- XeF2 on hydroxylated m-HfO2(-111) (2.3 terminal OH, 2.3 bridging OH, 2.3 H2O per nm²), molecular adsorption, coverage 0.76 nm⁻²: r2SCAN+rVV10 (remark: at best metastable, as a reacted form is lower in r2SCAN+rVV10) closest nonbonded contact between adsorbate Xe and surface O 3.24 Å, maximum change in Xe–F bond length upon adsorption 0.022 Å